Calculated properties

hcp Mg (P63/mmc), at 2 GPa
functional: PBEsol
bulk modulus: 46 GPa
experimental value: Mg (P63/mmc) at ambient pressure: bulk modulus 36.9 GPa (extrapolated to 0 K)

rhombohedral Al4C3, at 8 GPa
functional: PBEsol
lattice constant a: 3.290 Å
lattice constant c: 24.60 Å
density: 3.111 g/cm³
mean distance to the nearest neighbour: 1.937 Å
shortest distance from Al to its first shell of neighbours: 1.893 Å
longest distance from Al to its first shell of neighbours: 2.136 Å
experimental value: Al4C3 (D71, R-3m) at ambient pressure: density 2.95 g/cm³; Al4C3 (D7_1, R-3m) at ambient pressure: a = 3.32, c = 24.95 Å

NaCl-type MgSe
functional: AM05
calculated smallest direct gap: 2.553 eV
experimental value: MgSe (zincblende, F-43m): band gap 4.0 eV

tetragonal TiRuCN (P4/mmm), on the lattice of TiHfCN
functional: LDA
net moment: 0.1 μB/atom